First-principles data

- low-density non-crystalline InGaZnO4 (mass density 5.53 g/cm³), Ga atom (bonded to 4 O; 3.89 Å from the defect) at an O vacancy holding one H (charge +1; as H on metal; the missing O was bonded to 1 In and 2 Ga; nearest metals Ga at 1.7 Å, In at 2.2 Å, Ga at 2.5 Å, Zn at 3.0 Å and Ga at 3.5 Å): r2SCAN meta-GGA (remark: not checked against measurements; a learned potential made the glass; without the cell's charged background, about 0.2 eV higher per unit of positive charge; with the core hole its sign may differ) initial-state Ga 1s core-level binding energy shift relative to the Ga average in the defect-free film 0.27 eV, Ga 1s binding energy shift without final-state effects, relative to the same atom in the absence of the defect 0.01 eV